First-principles data

## BaPt2S3 (P41212), K on Ba's site
r2SCAN with HSE06 band edges results
trap level E$_t$ − E$_v$ (0/1-): 0.06 eV
trap depth E$_c$ − E$_t$ (0/1-): 2.01 eV

## ferroelectric orthorhombic HfO$_2$, $\mathrm{Si_{Hf}}$-$\mathrm{Sc_{Hf}}$
PBE0 results
trap level E$_t$ − E$_v$ (0/1-): 1.57 eV
trap level E$_t$ − E$_v$ (1-/2-): 5.42 eV
trap level E$_t$ − E$_v$ (2-/3-): 5.66 eV